First-principles data

[DFT-r2SCAN] Pt2Si (space group I4/mmm, #139), freestanding [001]-oriented nanowire, 0.63 nm in diameter,, 12 atoms per repeat, as Pt8Si4: fraction of bulk bonds broken in the ideal cut (bond cutoff 2.97 Å) = 42 %, fraction of undercoordinated atoms in the ideal bulk-cut structure = 92 %
[DFT-r2SCAN] Al3Hf (space group I4/mmm, #139), freestanding [100]-oriented nanowire, 1.49 nm in diameter,, D022 structure, 40 atoms per repeat, as Al30Hf10: fraction of bulk bonds broken in the ideal cut (bond cutoff 3.33 Å) = 20 %, fraction of undercoordinated atoms in the ideal bulk-cut structure = 60 %
[DFT-r2SCAN] Pd2Al3 (space group P-3m1, #164), freestanding [2-1-10]-oriented nanowire, 0.58 nm in diameter,, 7 atoms per repeat, as Al4Pd3: fraction of bulk bonds broken in the ideal cut (bond cutoff 3.08 Å) = 39 %, fraction of undercoordinated atoms in the ideal bulk-cut structure = 100 %
[DFT-r2SCAN] Al3Ti (space group I4/mmm, #139), freestanding [110]-oriented nanowire, 0.94 nm in diameter,, D022 structure, 24 atoms per repeat, as Al18Ti6: fraction of bulk bonds broken in the ideal cut (bond cutoff 3.24 Å) = 28 %, fraction of undercoordinated atoms in the ideal bulk-cut structure = 75 %